Crystal  Space group  Theory  Result
tetragonal TlInNpBr6  P4_2nm, no. 102  r²SCAN+U  mean Bader effective charge Q_B of Tl 0.73 e; mean Bader effective charge Q_B of In 0.80 e; mean Bader effective charge Q_B of Np 2.17 e; mean Bader effective charge Q_B of Br -0.62 e
Sr3Pt8Bi  R3m  DFT-r2SCAN  absorption cross section per particle volume (C_abs/V) for a small sphere immersed in water, 400 to 700 nm 15 μm²/μm³; absorption cross section per particle volume (C_abs/V) for a small sphere immersed in water, 700 to 1350 nm 5.8 μm²/μm³
triclinic RhIrBi6  P-1, no. 2  r²SCAN+rVV10  Bi 6p orbital occupancy per atom 3.1; E_F-referenced center of mass of the occupied Bi 6p partial DOS -2.94 eV
Y5Ga2Bi2  Cmce  r²SCAN+rVV10  Y-4d N(E_F) per eV per Y atom 0.42; Ga-4s N(E_F) per eV per Ga atom 0.004; Ga-4p N(E_F) per eV per Ga atom 0.047; Bi-6s N(E_F) per eV per Bi atom 0.003; Bi-6p N(E_F) per eV per Bi atom 0.023
monoclinic gadolinium sesquichloride  C2/m, no. 12  r²SCAN+rVV10  bulk/shear modulus ratio 1.73; longitudinal acoustic velocity 3.36 km s⁻¹; shear sound velocity 1.92 km s⁻¹; Debye sound velocity v_D 2.13 km s⁻¹; characteristic Debye temperature Θ 213 K; κ_L,min 0.45 W/m·K
orthorhombic Cd4Se3S  Pmn2_1, no. 31  DFT-HSE06  calculated band gap 1.72 eV
V6GaSn  Amm2  DFT-r2SCAN  intraband plasma frequency 1.91 eV; √⟨v_F²⟩ 1.67 ×10⁵ m/s; interconnect figure of merit ρλ 23.6 ×10⁻¹⁶ Ω m²; minimum plasma frequency 1.56 eV; ω_p,max 2.35 eV; resistivity–mean free path product along the best axis 16.8 ×10⁻¹⁶ Ω m²
orthorhombic Ca3SnTe4  Cmmm, no. 65  r²SCAN+rVV10  Sn 5s orbital occupancy per atom 1.9; VBM-referenced center of mass of the occupied Sn 5s partial DOS -5.37 eV; Sn 5p orbital occupancy per atom 1.8; Te 5s orbital occupancy per atom 1.8; VBM-referenced center of mass of the occupied Te 5s partial DOS -10.46 eV; Te 5p orbital occupancy per atom 5.1
tetragonal MgRuIn4  I4/mcm, no. 140  DFT-r2SCAN  ρλ product along the least favorable axis 17.8 ×10⁻¹⁶ Ω m²
monoclinic EuAl2Cl8  P2/c, no. 13  r²SCAN+rVV10  Eu local moment 6.90 μB
triclinic Mn3O4F2  P-1, no. 2  r²SCAN+U  mean Bader atomic volume of manganese 7.4 Å^3; mean Bader atomic volume of oxygen 11.8 Å^3; mean Bader atomic volume of fluorine 11.4 Å^3
tetragonal Tl2ZnPdF6  P4/mmm, no. 123  DFT-r2SCAN  first-neighbor distance r(Zn–F) 1.97 Å; first-neighbor distance r(Pd–F) 2.12 Å; first-neighbor distance r(Tl–F) 2.94 Å
tetragonal PuSF  P4/nmm, no. 129  DFT-r2SCAN  Re(ε) at 633 nm 5.8; ε″(633 nm) 1.2
orthorhombic IrIn3  Pnma, no. 62  DFT-r2SCAN  second-order elastic constant C44 57.9 GPa; second-order elastic constant C55 32.7 GPa; second-order elastic constant C66 47.6 GPa
monoclinic Ca3PdAu  P2_1/c, no. 14  DFT-r2SCAN  Ca-3d N(E_F) per eV per Ca atom 0.45; Pd-4d N(E_F) per eV per Pd atom 0.078; Au-5d N(E_F) per eV per Au atom 0.031
hexagonal YPt3Zn2  P6_3/mmc, no. 194  DFT-r2SCAN  interband ε_2 at 0.5 eV 79; interband ε_2 at 0.75 eV 54; interband ε_2 at 1 eV 43; interband ε_2 at 1.25 eV 27; interband ε_2 at 1.5 eV 19; interband ε_2 at 2 eV 10
triclinic MgVO3  P-1, no. 2  r²SCAN+U  mean Bader atomic volume of magnesium 4.7 Å^3; mean Bader atomic volume of vanadium 6.9 Å^3; mean Bader atomic volume of oxygen 12.8 Å^3
orthorhombic LaNiCu  Pmma, no. 51  DFT-r2SCAN  ΔH_f -0.23 eV atom⁻¹
monoclinic TiNbTe4  P2/m, no. 10  r²SCAN+rVV10  R(450 nm) 35 %; R(550 nm) 35 %; R(633 nm) 35 %; R(650 nm) 37 %
hexagonal Hf4GeSiC2  P-6m2, no. 187  DFT-r2SCAN  ΔH_f -0.87 eV atom⁻¹
SrBeI4  P21/m  r²SCAN+rVV10  volume per atom 38.5 Å³ per atom
YScAgAl  F-43m  DFT-r2SCAN  Y 4d orbital occupancy per atom 2.3; E_F-referenced center of mass of the occupied Y 4d partial DOS -2.07 eV; Sc 3d orbital occupancy per atom 1.7; E_F-referenced center of mass of the occupied Sc 3d partial DOS -1.59 eV; Ag 4d orbital occupancy per atom 9.7; E_F-referenced center of mass of the occupied Ag 4d partial DOS -5.19 eV
monoclinic NiPdTe4  P2/m, no. 10  r²SCAN+rVV10  absolute value of the nuclear quadrupole coupling constant of palladium 31.1 MHz; highest Pd NQR frequency 9.18 MHz
trigonal RbMnPuBr6  P-31c, no. 163  r²SCAN+U  absolute value of the nuclear quadrupole coupling constant of manganese 2.56 MHz; highest Mn NQR frequency 0.730 MHz; principal EFG component V_zz at the Br site -11.4 ×10²¹ V/m²; Br quadrupolar asymmetry parameter η_Q 0.40; absolute value of the nuclear quadrupole coupling constant of bromine 84.9 MHz; highest Br NQR frequency 43.6 MHz
RhPt9Sn2  P4/mmm  DFT-r2SCAN  relative change in magnetic moment per unit volumetric strain, (dM/M)/(dV/V) 2.52; K 229 GPa
Sc5TiPt6  Immm  DFT-r2SCAN  interband ε_2 at 0.5 eV 51; interband ε_2 at 0.75 eV 25; interband ε_2 at 1 eV 21; interband ε_2 at 1.25 eV 18; interband ε_2 at 1.5 eV 13; interband ε_2 at 2 eV 9.0
hexagonal BaAu4Sn6  P-6m2, no. 187  DFT-r2SCAN  interband ε_2 at 0.5 eV 170; interband ε_2 at 0.75 eV 118; interband ε_2 at 1 eV 71; interband ε_2 at 1.25 eV 40; interband ε_2 at 1.5 eV 32; interband ε_2 at 2 eV 26
tetragonal Mg3Rh4Al  P4/mmm, no. 123  DFT-r2SCAN  mean Bader effective charge Q_B of Mg 1.59 e; mean Bader effective charge Q_B of Rh -1.69 e; mean Bader effective charge Q_B of Al 2.00 e
La3Pt7Au2  R-3m  DFT-r2SCAN  Re(ε) at 633 nm -1.1; ε″(633 nm) 24
Cs2(OH)I  P21/m  DFT-HSE06  calculated smallest direct gap 4.72 eV; calculated band gap in the presence of spin-orbit coupling 4.53 eV; calculated smallest same-k valence-to-conduction gap with SOC 4.55 eV
cubic MgNiIrIn  F-43m, no. 216  DFT-r2SCAN  mean Bader atomic volume of magnesium 5.2 Å^3; mean Bader atomic volume of nickel 15.1 Å^3; mean Bader atomic volume of iridium 25.0 Å^3; mean Bader atomic volume of indium 15.7 Å^3
monoclinic KTl3Th2Te6  C2/m, no. 12  r²SCAN+rVV10  mean Bader effective charge Q_B of K 0.77 e; mean Bader effective charge Q_B of Tl 0.49 e; mean Bader effective charge Q_B of Th 2.02 e; mean Bader effective charge Q_B of Te -1.05 e